First-principles data

| compound | space group | case | theory | remark | result |
|---|---|---|---|---|---|
| α-quartz SiO2 | P3221 | Ga on Si's site next to interstitial Cu, charge +1, spin 1/2, about C1 symmetry, nucleus: O with 1 Si at 1.64 Å, 1 Ga at 1.90 Å and 1 Cu at 1.97 Å, 1.97 Å from the atom with the most spin | DFT-HSE06 | - | ¹⁷O A_iso -47.5 MHz; ¹⁷O anisotropic hfi parameter (A∥ − a)/2 -14.0 MHz; CQ(¹⁷O) 5.14 MHz; quadrupolar asymmetry parameter ηQ 0.29; Voronoi spin population of the atom 0.076 electrons; integrated s spin density inside the atomic PAW sphere 0.006 electrons |
| monoclinic ZrO2 | - | Ge(Zr)–Y(Zr) pair, charge 0, spin 1/2, about C1 symmetry, nucleus: O with 3 Zr at 2.06 to 2.15 Å, 2.76 Å from the atom with the most spin | DD-PBE0 on HSE06 geometries | a lower, rearranged state exists | ¹⁷O A_iso -3.14 MHz; ¹⁷O anisotropic hfi parameter (A∥ − a)/2 -3.11 MHz; CQ(¹⁷O) -0.56 MHz; Voronoi spin population of the atom 0.017 electrons |
| α-Al2O3 | - | Be(Al) center, charge +2, spin 3/2, about C3 symmetry, nucleus: O with 4 Al at 1.87 to 2.03 Å, 2.47 Å from the atom with the most spin, mean of 3 alike | DD-PBE0 on HSE06 geometries | - | ¹⁷O A_iso -7.10 MHz; ¹⁷O anisotropic hfi parameter (A∥ − a)/2 -7.16 MHz; CQ(¹⁷O) -0.94 MHz; Voronoi spin population of the atom 0.120 electrons |
| m-HfO2 | - | Lu(Hf)–Y(Hf) pair, charge -1, spin 1/2, about C1 symmetry, nucleus: O with 3 Hf at 2.05 to 2.16 Å, 2.65 Å from the atom with the most spin | DD-PBE0 on HSE06 geometries | this charge is never the stable one | ¹⁷O A_iso -15.2 MHz; ¹⁷O anisotropic hfi parameter (A∥ − a)/2 -15.3 MHz; CQ(¹⁷O) -1.64 MHz; Voronoi spin population of the atom 0.089 electrons |